DFT results

- gas-phase dissociative electron attachment e⁻ + SiMe(NHMe) → Si(NHMe)⁻ + CH3: PBE0-D3(BJ)//ωB97X-D3(BJ) (remark: not checked against measurements; a ground state's spin is unsure) thermochemical reaction threshold ΔE(0 K) 2.88 eV
- atomic C adlayer on Ir(211), in-plane cell area 1.09 nm²: rev-vdW-DF2 (remark: lies above a mixture of thinner and denser layers in rev-vdW-DF2) eΦ at an adsorbate coverage of 6.4 per nm² 5.86 eV, layer-averaged Bader charge of the adsorbates at a surface density of 6.4 nm⁻² -0.49 e
- a-Al2O3/a-SiO2 stack, O atom (bonded to 3 Al at 1.72 to 1.96 Å; 3.1 Å from the defect's centre; 5.2 Å into the amorphous Al2O3 from the interface) at an O vacancy (charge -2; 4.4 Å into the amorphous Al2O3 from the interface) in a stack: r2SCAN ΔSCF on HSE06 geometries (remark: atoms' shifts narrowly missed their lab check; one small model of the interface; includes a wider rearrangement of the stack) O 1s core-level shift (CLS) referenced to the same atom in the defect-free cell 0.04 eV
- monoclinic (P21/c) HfO2 where Y and Ce occupy 6.25% and 3.12% of the cation sites and compensating vacancies occupy 1.56% of the O sites, no applied stress, one SQS realization with cell contents Hf29Y2CeO63: r2SCAN+rVV10 ECN(O) 3.4, average bond distance of O to its bonded neighbors 2.135 Å
- gaseous CH3CHO, 10 Pa mixed with 100 Pa of N2: unimolecular rate theory on CCSD(T)//PBE0-D3(BJ) (remark: the same calculation in ωB97M-V missed its lab check on main-group rates; faster routes may be missing) log10 of the upper limit to the total single-step unimolecular decomposition rate in s⁻¹ at 100 °C -32.0, log10 of the upper limit to the total single-step unimolecular decomposition rate in s⁻¹ at 200 °C -22.0, log10 of the upper limit to the total single-step unimolecular decomposition rate in s⁻¹ at 300 °C -15.6, log10 of the upper limit to the total single-step unimolecular decomposition rate in s⁻¹ at 400 °C -11.1, lower bound on the temperature at which the total one-step unimolecular decomposition rate reaches 0.01 s⁻¹ 795 °C
- cross-layer V_Se–O_Se complex in freestanding single-layer 2H-WSe2: HSE (remark: such sites, shapes and spins missed their lab check) overall spin moment when the charge is -1 1 μB, shortest O–W bond length, charge state -1 2.04 Å, net Bader charge of O in the -1 charge state -1.16 e
- 4H-SiC in P63mc, B on C's site next to interstitial F, in its lowest form at each charge: HSE (remark: not checked against measurements) trap level Et − Ev (2+/+) 0.41 eV, linear pressure coefficient of ε(+2/+1) − E_VBM 2 meV/GPa, pressure coefficient of EC − ε(+2/+1) 1 meV/GPa
- clean Si(001)-2×1, strained by −3.0% in its plane, with its top layer of P, reaction 2 P (top layer) → P2(g) + a dimer vacancy (desorption of a group V dimer) at the two atoms of one dimer (bare P and bare P), A = 2.22 nm² per surface cell: r2SCAN+rVV10 (remark: not checked against measurements; for the first to leave a perfect terrace; no saddle was found) forward activation energy 6.30 eV
- a free-standing (100) film of 6 cation layers cut from polar orthorhombic (Pca21) ZrO2, polar axis c, 1×2 cell, bare, doped with 1 Si for Zr per 51 Å² cell, dopants in the second cation layer: LDA on r2SCAN+rVV10 geometries (remark: the same calculation in r2SCAN+rVV10 missed its lab check; includes the doped film's leaving its phase; includes the doped film's leaving its phase with the dopants in the middle) segregation energy relative to the film center (negative = favorable) 0.003 eV per Si
- hydroxylated α-cristobalite SiO2(101) with 4.9 single silanols per nm², etch step (*NH)(*O)2SiF + HF(g) + HF(g) → (*O)2SiF2···*NH2 + HF(g) (HF adding across the Si-N back bond, with a second HF as the proton's relay; NH in place of one of the site's O neighbours), surface area of 1.63 nm² per cell: ωB97M-V//r2SCAN+rVV10 (remark: r2SCAN+rVV10 missed its lab check on barriers) intrinsic barrier from the adsorbed state 0.56 eV, ETS relative to the separated reactants -0.34 eV, reverse barrier from the adsorbed products 0.40 eV
- cyclo[CH(O)CHCHCHCH]* + O* → cyclo[CCHCH(O)CHCH]* + OH* on Mo(321): RPBE//rev-vdW-DF2 (remark: not checked against measurements) reaction energy with each species adsorbed separately 0.87 eV
- beta-gallium oxide, Na substitutional on Ga, 1×10²⁰ defects per cm³ on octahedral gallium sites, each of charge -2, ignoring scattering by free electrons and holes: r2SCAN + T-matrix and Boltzmann transport (remark: this method missed its lab check on dopants that give free carriers; the defect's scattering is probably a little low; the longest shear waves are probably too slow) defect contribution to the mean phonon scattering rate at 1 THz 0.32 ns⁻¹
- the aqueous cleavage of the Si-O bond of SiF-O at a corner of the cube Si8O12, whose other corners bear H (a cluster model of SiO2) by water, 3 further explicit waters, in pure water, associative path: PBE0-D3(BJ)/SMD//B3LYP-D4 (remark: this method missed its lab check) free energy of activation ΔG_act (25 °C, max. rise from reactants or any prior minimum) 64.3 kJ/mol, per-bond log10 TST rate (rate in s⁻¹) in water alone at T = 25 °C 1.5
- amorphous 1:4:1 indium-gallium-zinc oxide, O atom (bonded to 3 Ga; 3.80 Å from the defect) at an O vacancy (charge +2; the missing O was bonded to 1 In and 2 Ga; nearest metals Ga at 1.7 Å, Ga at 2.1 Å, In at 2.8 Å, Zn at 3.0 Å and Ga at 3.4 Å): LAK on r2SCAN geometries (remark: such values missed their lab check; a learned potential made the glass) ¹⁷O quadrupole coupling constant (C_Q) 6.18 MHz
- gaseous Si(nBu)Cl2, name: butyldichlorosilicon: B2GP-PLYP-D3(BJ)//ωB97X-D3(BJ) adiabatic electron affinity (EA_a) 2.15 eV
- diamond-cubic germanium in Fd-3m, substitutional C dopant, 1e20 neutral defects per cm³ at 300 K, in the relaxation time approximation: r2SCAN + T-matrix and Boltzmann transport (remark: this method missed its lab check) frequency below which phonons carry 50% of the heat 1.3 THz, phonon mean free path Λ corresponding to a normalized cumulative thermal conductivity of 50% 590 nm